First-principles data

| Crystal | Symmetry | Case | Functional | Result |
|---|---|---|---|---|
| Ga3Ru2Sm3 | No. 63 | - | r2SCAN | density 8.54 g/cm³; energy above competing phases 0 meV/atom; states at Fermi level 0.47 per eV per atom |
| Ba3Hf2O7 | No. 139 | without spin polarization | r2SCAN | density 7.70 g/cm³; cohesive energy 6.75 eV/atom |
| AgInTe3Zn | No. 8 | - | r2SCAN | density 5.77 g/cm³; energy above competing phases 14 meV/atom; cohesive energy 2.68 eV/atom |
| GePb31Se32 | No. 160 | - | LDA | density 8.54 g/cm³; energy above competing phases 5 meV/atom |
| Ag3I6In | No. 5 | - | r2SCAN+rVV10 | density 5.32 g/cm³; energy above competing phases 20 meV/atom; cohesive energy 2.45 eV/atom |
| MgO4SnZn | No. 95 | - | r2SCAN | density 5.64 g/cm³; energy above competing phases -16 meV/atom; cohesive energy 4.68 eV/atom |
| ErRhSn | P-62m | no spin | r2SCAN | density 10.55 g/cm³; states at Fermi level 0.532 per eV per atom |
| CrO6ScTe | No. 163 | - | r2SCAN | density 5.30 g/cm³; energy above competing phases 20 meV/atom; cohesive energy 5.25 eV/atom |
| O4TaTm | No. 13 | - | r2SCAN | density 9.68 g/cm³; energy above competing phases -68 meV/atom |
| Ga3NbZr4 | No. 140 | - | r2SCAN | density 7.17 g/cm³; energy above competing phases 1 meV/atom; cohesive energy 5.29 eV/atom; states at Fermi level 0.64 per eV per atom |
| CaF4Mg | No. 14 | - | r2SCAN | density 3.15 g/cm³; energy above competing phases 25 meV/atom; cohesive energy 5.23 eV/atom |
| C3Sc2Ta2 | No. 166 | - | r2SCAN | density 8.62 g/cm³; energy above competing phases 11 meV/atom; cohesive energy 7.42 eV/atom; states at Fermi level 0.20 per eV per atom |